The (100) surface of HfTaC2 (P4/nmm) (4.8 Å film) was studied in HSE06, where its theoretical band gap equals 0.00 eV. antiperovskite TlCa₃N was studied in r²SCAN, where its density of states within about 0.4 eV of the Fermi level equals 0.637 states/eV per atom. A neutral O vacancy (site 4 of 4) in YLuTa2O8 (C2) (24-atom cell) was studied in HSE06@PBE, where its theoretical widest gap near the Fermi level equals 3.523 eV and its theoretical gap between filled and empty levels equals 2.357 eV. Within HSE06, tetragonal Ni₅Pt (P4/mmm, tetragonal) is found to have a theoretical band gap of 0.00 eV. orthorhombic MoSrO₄(1 0 0) surface (Cmcm, orthorhombic) (3.8 Å film) was studied in PBEsol, where its electron affinity equals 2.94 eV. monoclinic Ir₃TiHfSc₂ (Cm, monoclinic) was studied in PET-MAD-S 1.6 (machine-learned potential), where its volume equals 18.3 Å³/atom. Ta-site Sr (site 1 of 2) in monoclinic TaSe₃ (P2₁/m, monoclinic) (1 in 12) was studied in rMS-RPBEl, where its density of states within about 0.4 eV of the Fermi level equals 0.162 states/eV per atom. Within r²SCAN, Cu-site Au in tetragonal CuAgCo₂ (I4/mmm, tetragonal) (1 in 9) (remark: doubtful: it includes the strain energy of another functional's geometry) is found to have a substitution energy of 0.18 eV. Cu2InAlS2Se2 (C2) was studied in vdW-DF3-opt2 (remark: doubtful: it includes the strain energy of another functional's geometry), where its formation energy equals -0.62 eV/atom. Se-site Sb (next to 1 Sn and 2 Ta) in monoclinic TaSn₂VSe₈ (P2/m, monoclinic) (1 in 16) was studied in r2SCAN+D3(BJ), where its mean distance from the doped site to its 3 nearest neighbours equals 2.769 Å and its change in volume per atom equals 4.159 %. Within BEEF-vdW, neutral W on the Pt site (site 2 of 5) in tetragonal PdPt₁₄W (P4/mmm, tetragonal) (32-atom cell, from the pure elements) is found to have a formation energy of -0.13 eV. Zr-site Na (site 1 of 4) in trigonal Zr₅Te₆ (P3̄m1, trigonal) (1 in 15) was studied in MS1 (remark: doubtful: it includes the strain energy of another functional's geometry), where its substitution energy equals 1.51 eV. monoclinic TaTi₂Zr₃N₆(0 1 0) surface (C2/m, monoclinic) (14.0 Å film) was studied in r²SCAN, where its mean distance to the nearest neighbour equals 2.127 Å, its distance between the film's outermost nuclei equals 12.43 Å and its shortest distance between two atoms equals 1.976 Å. Within r²SCAN, hexagonal AlAuTi(112̄0) surface (P6̄m2, hexagonal) (4.3 Å film) is found to have a mean distance to the nearest neighbour of 2.691 Å, a distance between the film's outermost nuclei of 2.632 Å and a shortest distance between two atoms of 2.645 Å. Sn-site Bi (site 2 of 3) in orthorhombic Sn₄TiPd₃La₂ (C222, orthorhombic) (1 in 12) was studied in r²SCAN, where its density of states within about 0.4 eV of the Fermi level equals 0.508 states/eV per atom. The neutral H interstitial in trigonal AlInCaF₆ (P312, trigonal) (27-atom cell) was studied in DD-PBE0 (remark: doubtful), where its theoretical widest gap near the Fermi level equals 4.362 eV. tetragonal NiPdLaSb₂(1 0 0) surface (P4/nmm, tetragonal) (6.8 Å film) was studied in r2SCAN+rVV10, where its work function equals 4.08 eV. Within PBEsol, hexagonal AlCu₂Ti(101̄0) surface (P6₃/mmc, hexagonal) (10.6 Å film) is found to have a density of states within about 0.2 eV of the Fermi level of 0.625 states/eV per atom. orthorhombic In₂S₃ (Pbam, orthorhombic) was studied in r2SCAN+D3(BJ)-ATM, where its mean electron effective mass equals 0.20 m_e. A (100) thin film of In₂Sr₂O₅ (about 14 Å thick (on the ordered crystal's own axes)) was studied in TASK, where its electron affinity equals 0.94 eV. hexagonal ordered Sc₂In₀.₅Ga₀.₅N(112̄0) surface (P6̄m2, hexagonal) (8.0 Å film) was studied in BEEF-vdW, where its density of states within about 0.2 eV of the Fermi level equals 0.693 states/eV per atom. Within PBEsol, YSc4AlN6 (C2/m) is found to have a volume of 11.3 Å³/atom. Within HSE06, Pt5Ag (P4/mmm) (remark: doubtful: it includes the strain energy of another functional's geometry) is found to have a formation energy of 0.01 eV/atom. Within rVV10, Pd-site Pt in tetragonal AgPd₂V (P4/mmm, tetragonal) (1 in 16) (remark: doubtful: it includes the strain energy of another functional's geometry) is found to have a substitution energy of -0.42 eV. Within r²SCAN, tetragonal In₅AgSb(1 0 0) surface (I4mm, tetragonal) (4.9 Å film) (remark: doubtful) is found to have a density of states within about 0.2 eV of the Fermi level of 0.401 states/eV per atom. S-site P (site 2 of 2) in a sheet of Sn₃S₅Se (1 in 20) was studied in HSE06 (remark: doubtful), where its electron affinity equals 6.30 eV. Within r2SCAN+D3(BJ), tetragonal Al₂ScSi(1 0 0) surface (I4̄m2, tetragonal) (3.9 Å film) is found to have a work function of 3.95 eV. Within HSE06, tetragonal Cu₃TiHf(1 0 0) surface (P4/nmm, tetragonal) (6.3 Å film) is found to have a theoretical band gap of 0.00 eV. A neutral vacancy on the Ir sublattice (4-fold site) in tetragonal Sn₂Ir₂Ca (P4/nmm, tetragonal) (30-atom cell, from the pure elements) was studied in PET-OMat-S (machine-learned potential), where its formation energy equals 0.39 eV. Within HSE06, rhombohedral Rh₃Ta(0001) surface (R3̄m, rhombohedral) (17.7 Å film) is found to have a density of states within about 0.2 eV of the Fermi level of 0.554 states/eV per atom. Within PBEsol, tetragonal SnGaIr₂Ba (P4/nmm, tetragonal) is found to have a density of states within about 0.4 eV of the Fermi level of 0.473 states/eV per atom. Within r²SCAN, the (110) surface of Hf3CuC (Cmcm) (6.3 Å film) is found to have a mean distance to the nearest neighbour of 2.263 Å, a distance between the film's outermost nuclei of 5.222 Å and a shortest distance between two atoms of 2.074 Å.